DFT results

ordered Sn₀.₇₅Si₀.₂₅ (#115) | PET-OMAD-S (machine-learned potential) | volume: 30.6 Å³/atom
Hf₂MnCo (#123), P4/mmm order with 33% unlike pairs | DFT-PBEsol | volume: 14.9 Å³/atom
RuCoNiSi6 (I4mm), at 1.5 GPa | SevenNet-0 (machine-learned potential) | volume: 13.7 Å³/atom
Li₂BiNbS₆ (#148) | DFT-PBEsol | volume: 20.5 Å³/atom
CSiO4 (I41md), -1.2% uniaxial strain along [110] | PET-OMat-S (machine-learned potential) | volume: 9.8 Å³/atom
GaAl2As3 (Imm2), -3.6% uniaxial strain along [100] | DFT-PBEsol | volume: 22.6 Å³/atom
CoNiIn2 (P4/mmm), -2.4% biaxial strain in the (001) plane | DFT-r2SCAN (remark: doubtful) | volume: 14.9 Å³/atom
zinc-blende Si₀.₅Sn₀.₅ | rSCAN | volume: 27.4 Å³/atom